Task: estimate the DD-RSH-CAM result for O_S in orthorhombic Sb2S3 (on the 4c site with 3 Sb neighbours at a mean 2.63 Å) (remark: this charge state isn't settled).
Answer: nearest-neighbor O-S distance (charge state +2) 1.65 Å, off-center displacement of O (charge state +2) 1.41 Å, nearest-neighbor O-Sb distance (charge state 0) 2.01 Å, off-center displacement of O (charge state 0) 0.62 Å, nearest-neighbor O-Sb distance (charge state -2) 1.97 Å and off-center displacement of O (charge state -2) 0.47 Å